| Crystal | Symmetry | System | Functional | Remark | E_form [eV] |
|---|---|---|---|---|---|
| SnGe4SeTe4 | Cm | neutral Sn interstitial, 30-atom cell, from the pure elements | rVV10 | - | 1.99 |
| Hf2S | P63/mmc | neutral Hf vacancy, 24-atom cell, Hf-rich | PBEsol | - | 3.14 |
| Mg2ZnS3 | Immm | neutral Zn interstitial, 30-atom cell, from the pure elements | AM05 | doubtful: it includes the strain energy of another functional's geometry | 1.92 |
| Hf4C3N | Pm-3m | V_N[0] defect, 32-atom cell, from the pure elements | SCAN | doubtful: it includes the strain energy of another functional's geometry | 4.35 |
| anhydrite (CaSO4) | Cmcm | V_Ca[0] defect, 48-atom cell, from the pure elements | r2SCAN | - | 12.17 |
| M'-YTaO4 | P2/c | V_Ta[0] defect, 24-atom cell, from the pure elements | MACE-MPA-0 (machine-learned potential) | - | 17.19 |
| BiSbTe3 | P1 | neutral Bi vacancy (site 1 of 3), 30-atom cell, from the pure elements | PET-MAD-S 1.6+D3(BJ) (machine-learned potential) | - | 1.82 |
| Mg3Zn2O5 | R-3m | V_Mg[0] defect (site 2 of 2), 40-atom cell, from the pure elements | PBEsol | - | 7.29 |